First-principles data

We ran r²SCAN+rVV10 on monoclinic La$_{29}$As$_{24}$Te$_4$Se$_3$ (C2/m, monoclinic) and found that its degree of flatness of the equilibrium particle shape is 1.06, its Wulff-shape surface energy Σγ_hkl A$_{hkl}$/ΣA_hkl is 0.75 J/m2, its formation energy at a particle size of 5 nm is -1.657 eV per atom and its Wulff shape sphericity Ψ is 0.81.
We ran r2SCAN on CsTa8Si2Te8 (P422) and found that its degree of flatness of the equilibrium particle shape is 1.
When orthorhombic Sr-Ag compound Sr$_{20}$Ag$_{33}$ (Immm, orthorhombic) is calculated with r²SCAN+rVV10, the degree of flatness of the equilibrium particle shape is 1.29, the Wulff-shape surface energy Σγ_hkl A$_{hkl}$/ΣA_hkl is 0.66 J/m2 and the formation energy at a particle size of 5 nm is -0.075 eV per atom.
We ran r2SCAN on tetragonal Ta$_2$Nb$_3$Ni$_{17}$TlSb$_2$ (P4/mmm, tetragonal) and found that its degree of flatness of the equilibrium particle shape is 6.92 and its formation energy at a particle size of 5 nm is -0.127 eV per atom.
When Ag2FeSnSe4 (Pmn21) is calculated with r²SCAN+rVV10, the degree of flatness of the equilibrium particle shape is 1.49, the proportion of the equilibrium particle surface occupied by the dominant facet type is 26 % and the Wulff-shape surface energy Σγ_hkl A$_{hkl}$/ΣA_hkl is 0.41 J/m2.
We ran r2SCAN on rhombohedral Na$_2$Mg$_5$Al$_{18}$O$_{32}$F$_2$ (R$\bar{3}$m, rhombohedral) and found that its degree of flatness of the equilibrium particle shape is 4.97, its crystal elongation from the Wulff construction is 1 and its formation energy at a particle size of 5 nm is -3.141 eV per atom.
We ran r²SCAN+rVV10 on InAlSe3 (P61) and found that its degree of flatness of the equilibrium particle shape is 1.
When monoclinic Ag$_4$TeO$_5$ (C2/c, monoclinic) is calculated with r²SCAN+rVV10 (remark: with most of the surface rearranged), the degree of flatness of the equilibrium particle shape is 1.21, the proportion of the equilibrium particle surface occupied by the dominant facet type is 25 % and the Wulff-shape surface energy Σγ_hkl A$_{hkl}$/ΣA_hkl is 0.84 J/m2.
We ran r2SCAN on tetragonal TaO$_2$F (tantalum dioxide fluoride) (P4/mmm, tetragonal) and found that its degree of flatness of the equilibrium particle shape is 1 and its formation energy at a particle size of 5 nm is -3.166 eV per atom.
When monoclinic MgAl$_2$O$_4$ (magnesium aluminium oxide) (Cm, monoclinic) is calculated with r2SCAN, the degree of flatness of the equilibrium particle shape is 1.
We ran r2SCAN on tetragonal TaW$_{10}$Mo$_3$As (tantalum tungsten molybdenum arsenide) (P4/nmm, tetragonal) and found that its degree of flatness of the equilibrium particle shape is 15.08, its proportion of the equilibrium particle surface occupied by the dominant facet type is 89 %, its Wulff-shape surface energy Σγ_hkl A$_{hkl}$/ΣA_hkl is 0.52 J/m2 and its Wulff shape sphericity Ψ is 0.35.
We ran r²SCAN+rVV10 on rhombohedral ordered Sn$_{0.5}$Ge$_{0.5}$Te (R3m, rhombohedral) and found that its degree of flatness of the equilibrium particle shape is 1.14 and its crystal elongation from the Wulff construction is 1.
When tetragonal NaYOs$_3$Si$_3$ (sodium yttrium osmium silicide) (P4/nmm, tetragonal) is calculated with r2SCAN, the degree of flatness of the equilibrium particle shape is 2.3, the proportion of the equilibrium particle surface occupied by the dominant facet type is 48 %, the Wulff-shape surface energy Σγ_hkl A$_{hkl}$/ΣA_hkl is 1.30 J/m2, the formation energy at a particle size of 5 nm is -0.184 eV per atom and the Wulff shape sphericity Ψ is 0.82.
When orthorhombic K-Ir-Cu-Sn compound K$_4$IrCuSn$_9$ (Fmm2, orthorhombic) is calculated with r²SCAN+rVV10, the degree of flatness of the equilibrium particle shape is 1.07, the proportion of the equilibrium particle surface occupied by the dominant facet type is 38 %, the Wulff-shape surface energy Σγ_hkl A$_{hkl}$/ΣA_hkl is 0.20 J/m2 and the formation energy at a particle size of 5 nm is -0.134 eV per atom.
We ran r²SCAN+rVV10 on monoclinic RbKCuVSe$_4$ (C2/c, monoclinic) and found that its degree of flatness of the equilibrium particle shape is 1.19, its proportion of the equilibrium particle surface occupied by the dominant facet type is 40 %, its Wulff-shape surface energy Σγ_hkl A$_{hkl}$/ΣA_hkl is 0.30 J/m2, its formation energy at a particle size of 5 nm is -0.979 eV per atom and its Wulff shape sphericity Ψ is 0.81.
We ran r²SCAN+rVV10 on orthorhombic CdBeSe$_2$ (cadmium beryllium selenide) (Pna2$_1$, orthorhombic) and found that its degree of flatness of the equilibrium particle shape is 1.02, its Wulff-shape surface energy Σγ_hkl A$_{hkl}$/ΣA_hkl is 0.58 J/m2 and its formation energy at a particle size of 5 nm is -0.711 eV per atom.
When α-disodium disilicate is calculated with r2SCAN, the degree of flatness of the equilibrium particle shape is 2.54, the proportion of the equilibrium particle surface occupied by the dominant facet type is 58 %, the Wulff-shape surface energy Σγ_hkl A$_{hkl}$/ΣA_hkl is 0.76 J/m2 and the formation energy at a particle size of 5 nm is -2.623 eV per atom.
When orthorhombic Si$_4$O$_7$Te (Cmc2$_1$, orthorhombic) is calculated with r2SCAN (remark: with most of the surface rearranged), the degree of flatness of the equilibrium particle shape is 1.17.
We ran r2SCAN on Bi3AsO6 (C2/c) (remark: with most of the surface rearranged) and found that its degree of flatness of the equilibrium particle shape is 1.18.
When TlNb3O8 (Cmm2) is calculated with r2SCAN (remark: with most of the surface rearranged), the degree of flatness of the equilibrium particle shape is 1.01, the proportion of the equilibrium particle surface occupied by the dominant facet type is 44 %, the Wulff-shape surface energy Σγ_hkl A$_{hkl}$/ΣA_hkl is 0.77 J/m2, the formation energy at a particle size of 5 nm is -2.554 eV per atom and the Wulff shape sphericity Ψ is 0.89.
We ran r2SCAN on Sr3TaO6 (P21/c) and found that its degree of flatness of the equilibrium particle shape is 1.09, its proportion of the equilibrium particle surface occupied by the dominant facet type is 35 % and its Wulff-shape surface energy Σγ_hkl A$_{hkl}$/ΣA_hkl is 0.58 J/m2.
We ran r2SCAN on hexagonal MgTi$_2$N$_3$ (magnesium titanium nitride) (P6$_3$/mcm, hexagonal) and found that its degree of flatness of the equilibrium particle shape is 1, its proportion of the equilibrium particle surface occupied by the dominant facet type is 44 %, its Wulff-shape surface energy Σγ_hkl A$_{hkl}$/ΣA_hkl is 1.95 J/m2, its formation energy at a particle size of 5 nm is -1.442 eV per atom and its Wulff shape sphericity Ψ is 0.94.
When Sr2Ru3O12 (I41/a) is calculated with r2SCAN (remark: with most of the surface rearranged), the degree of flatness of the equilibrium particle shape is 1, the crystal elongation from the Wulff construction is 1.06 and the formation energy at a particle size of 5 nm is -1.429 eV per atom.
We ran r2SCAN on tetragonal BaSr$_9$Be$_4$Ti$_2$N$_{12}$ (P4/nmm, tetragonal) and found that its degree of flatness of the equilibrium particle shape is 1.48, its proportion of the equilibrium particle surface occupied by the dominant facet type is 41 %, its Wulff-shape surface energy Σγ_hkl A$_{hkl}$/ΣA_hkl is 0.71 J/m2, its formation energy at a particle size of 5 nm is -1.032 eV per atom and its Wulff shape sphericity Ψ is 0.82.